DFT results

[HSE06 on r²SCAN geometries] hexagonal GaN (P63mc) with Ti substituting for 6.25% of the Ga atoms (2.7×10²¹ cm⁻³), neutral dopant superlattice, lattice fixed at the undoped r2SCAN value, C_s site, without SOC (remark: not checked against measurements; another form is close in energy, and other methods may prefer it): calculated Ti d in-gap level position (majority spin, mean) relative to the valence band maximum = 2.70 eV, calculated bottom of the majority-spin titanium d band inside the band gap above the valence-band edge = 2.56 eV, calculated top of the majority-spin-channel Ti d defect band in the gap, referenced to the VBM = 2.84 eV, filling of the majority-spin Ti d level in the gap = 100 %, Ti contribution to the Ti d level within the band gap, majority-spin channel = 82 %